DFT results

[r2SCAN+rVV10//rev-vdW-DF2] cyclo[C(C(CH2)(CH3))CHCHC(CH3)(O)CHCH]_ad → cyclo[C(C(CH)(CH3))CHCHC(CH3)(O)CHCH]_ad + H_ad on the (10-11) surface of Ru (remark: the same calculation in rev-vdW-DF2 missed its lab check): forward activation barrier from the adsorbed reactant = 0.58 eV